At the GGA-PBEsol level, an atomically thin sheet of Ga1 In5 Se6 (biaxial in-plane strain ε = +2%) shows a mean nearest-neighbour distance of 2.608 Å, a vertical height h between the lowest and highest atoms of 5.331 Å, a minimum first-shell coordination distance d$_{min}$ of Ga of 2.487 Å and a first-shell Ga bond distance (max.) of 2.618 Å.
According to rigid-ion Morse (force field), ordered CaZr$_{0.5}$Ti$_{0.5}$O$_3$ (P4/mmm, no. 123) (at a pressure of 6 GPa) has an average volume per atom of 12 Å³ per atom.
At the rigid-ion Morse (force field) level, ordered Sn$_{0.5}$Si$_{0.5}$O$_2$ (P$\bar{6}$m2, no. 187) (remark: without LO-TO splitting) shows an ω$_{max}$(Γ) of 1046 1/cm.
According to PET-OMat-S (machine-learned potential), Cu2 Li1 (P$\bar{3}$m1, no. 164) has an enthalpy of formation of 0.0 eV atom⁻¹.